Task: estimate the HSE06 hybrid DFT result for orthorhombic Y₂Ru₄Ge₂AsP (No. 38).
Answer: V/N 17 Å^3/atom

Q: What does HSE06 hybrid DFT give for tetragonal Li₂TlSbO₄ (No. 121)?
A: The V/N is 15 Å^3/atom.

Task: estimate the PET-MAD-S 1.6 (machine-learned potential) result for hexagonal LiF₂H (No. 194).
Answer: V/N 8 Å^3/atom

Q: What does SCAN+rVV10 give for trigonal Th₂NAsO (No. 156) (under biaxial strain of +0.5% in the (0001) plane)?
A: The V/N is 20 Å^3/atom.

Task: estimate the PET-OMat-S (machine-learned potential) result for Pt5Ga (P-62m).
Answer: V/N 16 Å^3/atom

Task: estimate the GGA-PBEsol result for tetragonal Mg₄InSn (No. 123).
Answer: V/N 26 Å^3/atom

Task: estimate the DFT-LDA result for orthorhombic Na₂PtSe₂ (No. 36) (uniaxially strained by +2.4% along [010]).
Answer: V/N 21 Å^3/atom

Q: What does r2SCAN meta-GGA give for RbSnAlF6 (P1)?
A: The V/N is 16 Å^3/atom.

Task: estimate the GGA-PBEsol result for orthorhombic MnCo₂Pb₃ (No. 65).
Answer: V/N 19 Å^3/atom

Q: What does MS-PBEl give for cubic BaSrSi₄ (No. 216)?
A: The V/N is 25 Å^3/atom.

Task: estimate the HSE06 hybrid DFT result for cubic Co₃Ni (No. 221).
Answer: V/N 11 Å^3/atom

Q: What does GGA-PBEsol give for trigonal NbGaF₆ (No. 149) (remark: doubtful)?
A: The V/N is 19 Å^3/atom.